First-principles data

With HSE06, we obtain for CaAsP (space group Pna21) a calculated Eg (direct) of 1.848 eV.
Calculations on Fe3Pd3Ni2 (space group Pmmm) with SevenNet-0 (machine-learned potential) yield a lowest q = 0 optical phonon frequency ν_opt (minus sign if imaginary) of -29.10 cm⁻¹.